Calculated properties

| Crystal | Case | Method | Remark | Δμ per cell on adsorption (positive for positive end outward) [e Å] | Shift in the adsorption energy due to zero-point vibrations [eV] | Entropy change upon adsorption within the harmonic approximation, T = 250 °C, p = 1 bar [J/(mol K)] |
|---|---|---|---|---|---|---|
| a-Al2O3 with an OH site density of 7.2 sites/nm² | (3-aminopropyl)triethoxysilane adsorbed, 1.11 nm² of surface per supercell | r2SCAN+rVV10 | crowded by its periodic images; one patch of a glass that a learned potential made; the slab has a lower form | 0.63 | 0.13 | -254 |